DFT results

GaAu5Pd4 (C2/m, #12) | r2SCAN | resistivity times mean free path along worst axis: 16.4 ×10⁻¹⁶ Ω m²
Ga3NiBa (I4mm, #107) | r2SCAN | electrons per atom (filled shells, Ga 4p): 2.3 | band centre from the Fermi level (filled shells, Ga 4p): -2.68 eV
NiAu3As8 (R-3) | r2SCAN | plasma frequency: 4.67 eV | rms Fermi velocity: 6.29 ×10⁵ m/s | resistivity times mean free path: 14.7 ×10⁻¹⁶ Ω m² | lowest plasma frequency: 4.55 eV | highest plasma frequency: 4.73 eV | resistivity times mean free path along best axis: 14.4 ×10⁻¹⁶ Ω m²
Al3MgLa5 (P63/mcm, #193) | r2SCAN | volume: 29.6 Å³ per atom